SrGeN2O8 [C2/m] by DFT (PBEsol) -> me* 0.64 mₑ
Zn10SeSTe8 [C222] by DFT (r2SCAN) -> me* 0.13 mₑ
SrSn3Ti4O12 [Amm2], at 8 GPa by DFT (r2SCAN) (remark: doubtful) -> me* 0.98 mₑ
CdV2O6 [P-31m] by DFT (r2SCAN) (remark: doubtful) -> me* 3.91 mₑ
C4F6 [R-3m], under 1.5 GPa by r2SCAN+D3(BJ) (remark: doubtful) -> me* 4.97 mₑ
CsCdCoH6 [P312], at 3 GPa by vdW-DF3-opt1 -> me* 0.99 mₑ
Ga3AlPAs3 [P3m1], +1% biaxial strain in the (10-10) plane by r2SCAN+D3(BJ) -> me* 0.14 mₑ
Cd5HgS3Te3 [Cm] by DFT (PBEsol) (remark: doubtful: the gap is so narrow that the bands may be inverted) -> me* 0.04 mₑ
Mg2AlBiO6 [R3], +1.6% (0001) biaxial strain by DFT (r2SCAN) -> me* 0.42 mₑ
MgMn2Hg2Te5 [Imm2], same cell size and shape as MgCd2Hg2Te5 by DFT (r2SCAN) -> me* 0.07 mₑ
InTlF6 [R-3], on the lattice of BiTlF6 by hybrid DFT (HSE06) -> me* 0.49 mₑ
CsRbPdGe2 [P-6m2] by hybrid DFT (HSE06) -> me* 0.36 mₑ
ordered PbMg0.5Zn0.5Se2 [Pm] by hybrid DFT (HSE06) -> me* 0.53 mₑ
K2SF2Cl4 [I4/mmm] by WC (remark: doubtful) -> me* 0.89 mₑ
Rb2CsNbO4 [I-42m], +4.5% shear strain between [001] and [100] by DFT (r2SCAN) -> me* 0.53 mₑ
C18H10Se4 [P-1] by HSE06+D3(BJ) -> me* 0.61 mₑ
CaMnO3 [Cmcm] by PBEsol+U -> me* 1.37 mₑ
MgIn2HfO6 [R-3], -1% uniaxial strain parallel to [1-100] by optB88-vdW -> me* 0.34 mₑ
C16H28N2S2Zn [C2] by r2SCAN+D3(BJ) -> me* 3.13 mₑ
ordered Ba0.5Sr0.5ZrO3 [P4/mmm] by DFT (PBEsol) -> me* 0.49 mₑ
ordered AlP0.2As0.6Sb0.2 [C2], C2 atomic arrangement with 50% mixed pairs by AK13 -> me* 0.49 mₑ
K4WO5 [I4], +2% biaxial strain parallel to (110), zero out-of-plane strain by PBEsol+D3(BJ)-ATM -> me* 0.73 mₑ
LiBC [P63/mmc] by DFT (r2SCAN) -> me* 0.20 mₑ
NaHg2GaS4 [I-42m], +0.75% (001) biaxial strain by DFT (PBEsol) -> me* 0.11 mₑ